crystal & case & method & remark & result \\
\hline
the Σ9 (771)/(-5-57)[1-10] asymmetric tilt grain boundary in fcc Al & - & PBEsol & not checked against measurements & interfacial work of separation 1.70 J/m² \\
Σ3 (111)[1-10] symmetric tilt grain boundary in rock-salt ZrN & - & r²SCAN & not checked against measurements & interfacial work of separation 5.50 J/m² \\
Σ5 (210)[001] symmetric tilt grain boundary in bcc Ta & - & RPBE & not checked against measurements; the cut leaves faces that lie above the crystal's plain ones; may depend on the cell's size & interfacial work of separation 3.88 J/m² \\
Σ3 (10-10) twin boundary in corundum Al2O3 & - & PBEsol & not checked against measurements & interfacial work of separation 4.36 J/m² \\
Ir-Ir contact between fcc (111) faces with interfacial Cl at 12.1 at/nm² & listed from the bottom up, close-packed rows parallel, the two leads twinned & r²SCAN & this method missed its lab check; an idealized interface; a small or negative work is unsure & work of separation along the weakest cleavage plane 0.05 J/m² \\
(40$\bar{4}$3) boundary between twin-related grains of WC in the WC crystal structure & - & PBEsol & not checked against measurements & interfacial work of separation 4.74 J/m² \\
Σ25 (534)[11-2] symmetric tilt grain boundary in CsCl-type RuAl & - & RPBE & not checked against measurements & interfacial work of separation 3.64 J/m² \\
the Σ13 (431)[-111] symmetric tilt grain boundary in bcc Mo & - & r²SCAN & not checked against measurements & interfacial work of separation 4.53 J/m² \\
Σ75 (7-51)[11-2] symmetric tilt grain boundary in fcc Rh & - & PBEsol & not checked against measurements & interfacial work of separation 4.48 J/m² \\
diamond-cubic C Σ17 (223)/[1$\bar{1}$0] symmetric tilt GB & - & HSE06 & not checked against measurements; a lower structure may exist; may not be converged & interfacial work of separation 7.92 J/m² \\
Σ57 (445)[1-10] symmetric tilt grain boundary in fcc Cu & - & RPBE & not checked against measurements; a lower structure may exist; the cut leaves faces that lie above the crystal's plain ones; may depend on the cell's size & interfacial work of separation 2.08 J/m² \\
the Σ3 (55-1)/(117)[1-10] asymmetric tilt grain boundary in rock-salt HfN & - & PBEsol & not checked against measurements; the cut leaves faces that lie above the crystal's plain ones & interfacial work of separation 3.93 J/m² \\
the (1 1 10)[1-10] symmetric tilt grain boundary in C11b WSi2 & - & r²SCAN & not checked against measurements & interfacial work of separation 3.13 J/m² \\
interlayer of oxygen (2.4 atoms/nm²) sandwiched between two (001) surfaces of C49-type ZrSi$_{2}$ & listed from the bottom up, close-packed rows parallel & r²SCAN & this method missed its lab check; an idealized interface & work of separation along the weakest cleavage plane 2.34 J/m² \\
Σ3 asymmetric [1$\bar{1}$0] tilt GB with boundary planes (110) and (114) in CsCl-type IrAl & - & r²SCAN & not checked against measurements & interfacial work of separation 3.35 J/m² \\
interface formed by two C54-structured TiSi$_{2}$ (001) surfaces separated by a layer of hydrogen (6.8 atoms/nm²) & listed from the bottom up, close-packed rows parallel, with a the shortest axis and c the longest & RPBE & the same calculation in r2SCAN missed its lab check; an idealized interface & work of separation along the weakest cleavage plane 2.81 J/m² \\
coincidence interface of Rh(111) with O-terminated α-quartz SiO2(0001) & matched at 13:4 surface cells, rotated by 13.9°, SiO2 strained by -1.5% and -1.5% & RPBE & the same calculation in r2SCAN missed its lab check; an idealized interface; the bare oxygen-rich face may have a lower form; its electronic or magnetic state is unsure; the clean interface may be only metastable & work of separation for cleavage at the interface, each surface retaining its interfacial atoms 2.83 J/m² \\
Σ9 (114)[1-10] symmetric tilt grain boundary in fluorite NiSi2 & - & r²SCAN & not checked against measurements; a lower structure may exist; may depend on the cell's size & interfacial work of separation 2.42 J/m² \\
Σ43 (335)[1-10] symmetric tilt grain boundary in fluorite CoSi2 & - & PBEsol & not checked against measurements; may include another fault beside the boundary; a lower structure may exist; may depend on the cell's size & interfacial work of separation 3.12 J/m² \\
the MnP-type PtSi(010) / 3 O atoms per nm² / MnP-type PtSi(010) junction & listed from the bottom up, close-packed rows parallel & r²SCAN & this method missed its lab check; an idealized interface; the parted faces rebuild; a lower structure may exist & work of separation along the weakest cleavage plane 2.46 J/m² \\
(111)-oriented Al$_{3}$Sc–C–Al$_{3}$Sc sandwich with AuCu3-type leads and 8.1 interlayer atoms per nm² & listed from the bottom up, close-packed rows parallel, the two leads aligned & r²SCAN & this method missed its lab check; an idealized interface; a lower structure may exist & work of separation along the weakest cleavage plane 2.31 J/m² \\
Σ3 asymmetric [1$\bar{1}$0] tilt GB with boundary planes (55$\bar{1}$) and (117) in CsCl-type NiAl & - & PBEsol & not checked against measurements; a lower structure may exist & interfacial work of separation 3.82 J/m² \\
(31$\bar{4}$3) twin boundary in Mg-type Ti & - & PBEsol & not checked against measurements; may depend on the cell's size; the boundary is a wide layer & interfacial work of separation 3.81 J/m² \\
the hcp Ru(0001) / 45.6 O atoms per nm² / hcp Ru(0001) junction & listed from the bottom up, close-packed rows parallel & PBEsol & the same calculation in r2SCAN missed its lab check; an idealized interface; the parted faces rebuild; a lower structure may exist & work of separation along the weakest cleavage plane 0.51 J/m² \\
CsCl-type RhAl(110) / 8 F atoms nm⁻² / CsCl-type RhAl(110) & listed from the bottom up, close-packed rows parallel & RPBE & the same calculation in r2SCAN missed its lab check; an idealized interface; the parted faces rebuild; a lower structure may exist & work of separation along the weakest cleavage plane 0.96 J/m² \\
Σ5 (001) twist grain boundary in bcc W & - & PBEsol & not checked against measurements & interfacial work of separation 5.84 J/m² \\
(111) symmetric tilt boundary about the [1$\bar{1}$0] axis in rutile-phase TiO$_{2}$ & - & PBEsol & not checked against measurements; may depend on the cell's size & interfacial work of separation 1.76 J/m² \\
bcc W(110)/O (15.1 at./nm²)/fcc Cu(111) stack & listed from the bottom up, matched at 14:18 surface cells, strained by up to 1.3%, each crystal's close-packed rows turned from the last one's by 6° & r²SCAN & this method missed its lab check; an idealized interface & work of separation along the weakest cleavage plane 0.94 J/m² \\
the Σ3 (77-5)/(-1 -1 11)[1-10] asymmetric tilt grain boundary in fcc Au & - & PBEsol & not checked against measurements; the work of separation may be too high; may not be converged & interfacial work of separation 1.83 J/m² \\
Σ5 (001) twist grain boundary in fcc Ag & - & PBEsol & not checked against measurements & interfacial work of separation 1.68 J/m² \\
(201)[010] symmetric tilt grain boundary in θ-CuAl2 & - & r²SCAN & not checked against measurements & interfacial work of separation 2.42 J/m² \\
(11$\bar{2}$7) symmetric tilt boundary about the [1$\bar{1}$00] axis in hexagonal close-packed Zr & - & RPBE & not checked against measurements; may depend on the cell's size; the boundary is a wide layer & interfacial work of separation 2.65 J/m² \\